Computed values

crystal	symmetry	case	method	largest displacement magnitude among host-lattice atoms [Å]
orthorhombic RbHg2InTe4	I222, No. 23	neutral indium self-interstitial (In_i), simulation box of 32 atoms	PBEsol	1.221
monoclinic MnC6N6H8O2	C2/m, No. 12	neutral oxygen vacancy defect (Vac_O), simulation box of 46 atoms	r2SCAN+rVV10	0.816